Calculated properties

Calculations on the decomposition of *(CH₃)₂NNH₂ to *N(CH₃)₂ and *NH₂ on CH₂CHCH₂-modified Rh(111) (CH₂CHCH₂ coverage 3.0 nm⁻²) (surface cell area 1.01 nm²) with RPBE//rev-vdW-DF2 (remark: the reactant is unbound in this method, so this means little) yield a forward barrier Ea,fwd, referenced to the adsorbed reactant of 0.52 eV. With r2SCAN+rVV10//rev-vdW-DF2, we obtain for the elementary step CH₃NC(CH₂)N* → CH₃NC(CH)N* + H* on the Al/Cu-terminated θ-CuAl₂(101) surface (remark: the same calculation in rev-vdW-DF2 missed its lab check) a forward barrier Ea,fwd, referenced to the adsorbed reactant of 0.98 eV. With optB88-vdW//rev-vdW-DF2, we obtain for the reaction Al(C2H5)(acac)* → Al(acac)* + C2H5* on Al/Cu-terminated η2-CuAl(001) (axes b < c < a) (acac: acetylacetonate) (remark: the same calculation in rev-vdW-DF2 missed its lab check; the barrier may be too low, as DFT didn't follow the whole path; a much lower path may exist) a forward barrier Ea,fwd, referenced to the adsorbed reactant of 1.76 eV. Calculations on the reaction MoCp2Cl2* → MoCpCl2* + (Cp)* on Mo(110) precovered with 14.3 Al per nm² (surface cell area 1.75 nm²) with RPBE//rev-vdW-DF2 (remark: only an estimate, as no saddle converged) yield a forward barrier Ea,fwd, referenced to the adsorbed reactant of 0.95 eV and an apparent activation barrier, referenced to the gas-phase reactant of 0.61 eV. Calculations on the reaction SiH3N(CH3)2* → N(CH3)2* + SiH3* on Si-terminated NbSi2(10-12) precovered with 5.2 I per nm² (1.53 nm² cell) with RPBE//rev-vdW-DF2 (remark: an adsorbed state may be short-lived; the layer rearranges into a higher form than its reference, and a lower one may exist; further bonds break past the saddle; the reactant is unbound in this method, so this means little) yield a forward barrier Ea,fwd, referenced to the adsorbed reactant of 1.33 eV. With RPBE//rev-vdW-DF2, we obtain for *Al(CH₃)Cl₂ → *Al(CH₃)Cl + *Cl over Co(0001) (remark: a bond is so stretched that an adsorbate may be little more than its pieces; further bonds break past the saddle) a forward barrier Ea,fwd, referenced to the adsorbed reactant of 0.03 eV. With r2SCAN+rVV10//rev-vdW-DF2, we obtain for the reaction SiH3CH3* → CH3* + SiH3* on Si-terminated CoSi2(111) precovered with 5.4 CH3 per nm² (surface cell area 1.12 nm²) (remark: the same calculation in rev-vdW-DF2 missed its lab check on clean surfaces' barriers; the surface itself rearranges) a forward barrier Ea,fwd, referenced to the adsorbed reactant of 1.93 eV and an apparent activation barrier, referenced to the gas-phase reactant of 1.63 eV. With r2SCAN+rVV10//rev-vdW-DF2, we obtain for the step CH₃CH(CH₃)OH* → CH₃C(CH₃)OH* + H* on hfac-precovered Ir(111) (1.9 hfac/nm²) (1.61 nm² cell, hfac: hexafluoroacetylacetonate) (remark: the same calculation in rev-vdW-DF2 missed its lab check on clean surfaces' barriers; the barrier may be too low, as DFT didn't follow the whole path) a forward barrier Ea,fwd, referenced to the adsorbed reactant of 0.77 eV.